Calculated properties

crystal	system	method	remark	transition-state energy (relative to the separated reactants) [eV]	shift of the transition-state energy by the inhibitor (inhibited less uninhibited surface, each at its best site) [eV]
amorphous HfO₂ surface bearing 6.7 OH groups per nm²	reaction O-H* + Hf(NEtMe)4 → O-Hf(NEtMe)3* + HNEtMe (Hf(NEtMe)4 = tetrakis(ethylmethylamido)hafnium) at a full inhibitor layer of aniline (bound by aniline + OH* → C6H6N* + H2O; 4.2 per nm²), 1.19 nm² surface unit cell	r2SCAN+rVV10	not checked against measurements; a surface atom is drawn up, over an unknown barrier; an unconfirmed saddle; one patch of a glass that a learned potential made	1.39	3.55